With PET-OMat-S (machine-learned potential), we obtain for MgRuCuSn (F4̄3m, #216) a shear modulus (Hill average) of 25.88 GPa, a Young's modulus (Hill average) of 72.33 GPa, an elastic constant C11 of 122.2 GPa, an elastic constant C12 of 115.3 GPa, an elastic constant C44 of 70.42 GPa and a Poisson's ratio (Hill average) of 0.398. Calculations on LiSc₂TaO₆ (P2₁/c, #14) with vdW-DF yield a calculated smallest direct gap of 4.006 eV. With HSE, we obtain for hafnium diantimonide (I4/mcm, #140) a density of states within about 0.2 eV of the Fermi level of 0.154 states/eV per atom, a shear modulus (Hill average) of 52.70 GPa, a Young's modulus (Hill average) of 134.3 GPa, an elastic constant C11 of 198.2 GPa, an elastic constant C12 of 55.21 GPa and an elastic constant C13 of 63.52 GPa. Calculations on Sc₂GaAlN₄ (P4/mmm, #123) with GGA-PBEsol yield an elastic Debye temperature of 861.9 K.